DFT results

Ag2InSn [P2/c], superlattice with 4/4 periodicity / GGA-PBE / density of states within about 0.4 eV of the Fermi energy 0.333 states/eV per atom
GeC, 2D form, parallel-stacked bilayer, C on top of C / LDA / ionization potential 4.64 eV